DFT (PBEsol) predicts that Nb replacing vanadium in TaV4Mo (No. 216) (site fraction 1/16) has a substitution energy of 0.70 eV.

r2SCAN meta-GGA predicts that a (10-10)-oriented surface of MgZn2-type ScOs2 (8.9 Å thick) has a mean distance to the nearest neighbour of 2.609 Å, a distance between the film's outermost nuclei of 7.522 Å and a shortest distance between two atoms of 2.368 Å.

DFT (PBE) predicts that a (001)-oriented surface of CdO (No. 225) (11.8 Å thick) has a density of states within about 0.2 eV of the Fermi level of 0.051 states/eV per atom.

r2SCAN meta-GGA gives ScZnInO4 (R3m) a theoretical smallest direct gap of 2.365 eV.

DFT (PBEsol) predicts that V substituting for Ta in TaMoCo4 (F-43m) (1 in 4) has a density of states within about 0.4 eV of the Fermi level of 1.601 states/eV per atom, a spin polarisation near the Fermi level of -3.53 %, a net spin moment of the cell of 2.424 μB and a largest spin moment on one atom of 0.231 μB.

DFT (PBE) predicts that BaSrTiSnO6 (No. 25) (remark: doubtful: it includes the strain energy of another functional's geometry) has an energy of mixing from Ba2TiSnO6 and Sr2TiSnO6 in the P4mm structure of 4.627 meV/atom.

DFT (PBE) gives ordered NiGe0.5Si0.5 (No. 31) (remark: without LO-TO splitting) a highest zone-center phonon of 378 cm⁻¹.

PBE+D3(BJ) gives Mo2S3Te (Cm) a volume of 19.0 Å³ per atom.